First-principles data

compound, case, theory, remark, result
"aqueous reaction Si(NH2)(OH)2-NHSiH3 + F⁻ + NH4⁺ (Si–N cleavage, silicon nitride cluster model)", "3 more waters included explicitly, 1 mol dm⁻³ etchant with its components already associated, proceeds associatively", ωB97M-V/C-PCM//B3LYP-D4, "this method missed its lab check; probably overstates the barrier, as another protonated group would leave first; ωB97M-V's Si-N barriers are far below those from measured etch rates", Gibbs energy of activation at 25 °C taken as the largest increase from the reactants or any preceding minimum on or off the reaction path 66.3 kJ/mol; log10 of the pseudo-first-order Eyring rate constant per bond in s⁻¹ at 25 °C and 1 mol/L preassociated etchant 1.2
bare Rh(111) surface, "ordered monolayer of the amine C12H27N (R-NH2 → RNH2*, R = dodecyl), coverage 4.6 molecules nm⁻², 2 per surface cell", rev-vdW-DF2, not checked against measurements, "per-molecule reaction energy ΔE_r (from the uncoated surface and gaseous reactant, ΔE_r < 0 favorable) -1.93 eV; reaction energy per unit area relative to the uncoated surface and gas-phase molecules (negative = favorable) -8.9 eV/nm²; Φ_bare 5.46 eV"
Ir interstitial in a-LaAlO3, "q = +1, cell-to-cell mean", HSE06 on r²SCAN geometries, not checked against measurements; a learned potential made the glass; an electronic state is unsure; a saddle is unconfirmed, barrier for 10 Å migration out of its deepest site 3.27 eV
reaction Mo(NH3)Cp2* → MoCp2* + NH3* on Mo/N-terminated β-Mo2N(001), -, harmonic transition-state theory on rev-vdW-DF2, "this method missed its lab check on barriers; an adsorbate's ring lies on the surface, and has nearly left its metal; the program warned about an electronic state; the barrier may be far too high, as the path may not begin at the reactant's lowest pose", "log10 of the reverse rate coefficient in s⁻¹ per surface site at 300 °C, for unit coverages of the reacting species 1.0"